First-principles data

Compound & Symmetry & Case & Functional & Remark & Result & experiment \\
\hline
Al1 In1 S3 & R3c & -3% uniaxial strain along [0001] & PET-OMat-S (machine-learned potential) & - & cell volume per atom 19.6 Å3/atom & - \\
Al5 O3 P3 & Pmm2 & - & SOGGA & - & formation energy per atom -1.39 eV per atom & - \\
Mg2 S3 Zn1 & P$\bar{3}$m1 & - & HSE12s & - & theoretical bandgap energy 2.73 eV & - \\
TiP-type molybdenum monocarbide & - & at 8 GPa & hybrid DFT (HSE06) & - & theoretical bandgap energy 0.00 eV & MoC (NaCl type, Fm-3m) at ambient pressure: band gap 0 eV (a metal, no gap) \\
C1 N3 Ru1 Ti3 & P4mm & - & vdW-DF2 & - & cell volume per atom 10.5 Å3/atom & - \\
Y3GaSe2 & Immm & +2% biaxial strain in the (001) plane & DFT-PBEsol & without LO-TO splitting & highest phonon wavenumber at q = 0 (without LO–TO splitting) 207 cm⁻¹ & - \\
Cd1 Cu3 Y2 & P4mm & - & DFT-PBEsol & - & formation energy per atom -0.17 eV per atom & - \\
Bi3 O2 S4 Sb1 & Cm & - & DFT (LDA) & - & hole conductivity effective mass (directional harmonic mean) 0.632 m_e & - \\
RbIn4 & I4/mmm & - & DFT (r2SCAN) & without LO-TO splitting & highest phonon wavenumber at q = 0 (without LO–TO splitting) 151 cm⁻¹ & - \\
Co1 W1 & Pmma & - & PET-OMat-S (machine-learned potential) & without LO-TO splitting & highest phonon wavenumber at q = 0 (without LO–TO splitting) 246 cm⁻¹ & - \\
Ga1 Ir2 Ta1 & P4/mmm & - & hybrid DFT (HSE06) & - & theoretical bandgap energy 0.00 eV & - \\
chalcopyrite silver aluminum sulfide & I$\bar{4}$2d & at 1.5 GPa & DFT (r2SCAN) & - & lowest optical phonon frequency at Γ (imaginary shown as negative) 33.38 cm⁻¹; ⟨ε$_{∞}$⟩ 5.304; orientationally averaged refractive index in the long-wavelength limit 2.303; Δn (n$_{e}$ − n$_{o}$) -0.080 & AgAlS2 (chalcopyrite, I-42d) at ambient pressure: refractive index 2.3 \\